DFT results

Calculations on a free-standing 1.08 nm diameter [2-1-10] nanowire of Ta2N (P-3m1) (21 atoms per repeat, as Ta14N7, 300 K, current along the wire) with r2SCAN (remark: not checked against measurements; magnetic here, unlike the bulk, perhaps spuriously) yield a ballistic conductance Gb with EF shifted by -0.2 eV of 5.10 G₀, a ballistic conductance Gb with EF shifted by -0.1 eV of 4.41 G₀, a ballistic conductance Gb with EF shifted by +0.1 eV of 4.38 G₀ and a ballistic conductance Gb with EF shifted by +0.2 eV of 4.26 G₀.